Simulation summary

Compound	Space group	Method	Remark	Result
TaNbAs2P2	Pm	r2SCAN	-	bulk modulus B 151 GPa
orthorhombic TiRuAl	Amm2	PET-OMAD-S (machine-learned potential)	without LO-TO splitting	highest phonon wavenumber at q = 0 (without LO–TO splitting) 498 1/cm
orthorhombic SrZrSe3	Pnma	r2SCAN	-	direction-averaged hole mass mh (harmonic mean) 0.394 m_e
Ti2Co4InAl	P4/mmm	SCAN	doubtful	mean density of states in a window of roughly ±0.2 eV centred on EF 0.304 states/eV per atom; degree of spin polarisation around EF 83.79 %; maximum site-projected spin moment 0.964 Bohr magnetons